Computed values

compound & symmetry & case & method & calculated smallest valence-to-conduction band gap at the same k-point [eV] & observed \\
\hline
CaSnF6 & Fm-3m & at 4 GPa & DFT (PBEsol) & 5.877 & - \\
chalcopyrite copper aluminium diselenide & - & - & LC-ωPBE & 7.181 & band gap = 2.7 eV (chalcopyrite, 298 K) \\
In3GaSe3S & R3m & - & r²SCAN+D4 & 0.912 & - \\
CaO & F-43m & - & r²SCANh & 5.062 & CaO (NaCl structure, Fm-3m): smallest direct gap = 6.88 eV (2 K, at X) \\